At the r2SCAN molecular dynamics level, the recoil ejection of F from the surface of Si(100)-(2×1), with one H on each dimer atom, then modified (H replaced by F: 6.8 per nm²) (kick along the outward normal to the F atom, which has 1 F-Si bond to the surface and is outermost, 1.18 nm² cell at 0 K) (remark: not checked against measurements) shows an estimated outward kinetic energy E<sub>k</sub> retained by the fluorine atom after ejection by a recoil of 6.914 eV of 0.19 eV and an estimated outward kinetic energy E<sub>k</sub> retained by the fluorine atom after ejection by a recoil of 8.307 eV of 1.87 eV.